According to r2SCAN+rVV10, the Ruddlesden–Popper (RP) compound Sr$_{5}$Ti$_{4}$O$_{13}$ ((001) film clamped to the lattice of LaNiO3, space group Ccce) (remark: not checked against measurements) has a strain-induced energy change ΔE from the zero-stress state of 283.4 meV per formula unit, a ⟨σ$_{∥}$⟩ (tension positive) of -7.5 GPa and a misfit strain u$_{m}$ (biaxial, u$_{m}$ > 0 for tension) of -2.24 %. According to PBEsol + Landauer transport, Ru at the Σ3(111)[1-10] coherent twin boundary in fcc Rh (substituting for Rh, 1.33 solute atoms per nm²) (remark: the same calculation in r2SCAN missed its lab check on pure metals' clean boundaries; the solute hardly binds there; the solute's site lies off the boundary plane; may not be converged) has a RA_doped − RA_clean of 0.0114 fΩ m², a RA product of 0.0893 fΩ m², a mean electron reflection probability of 16.4 % and a Landauer conductance divided by cross-sectional area of 1.838 ×10¹⁵ S/m².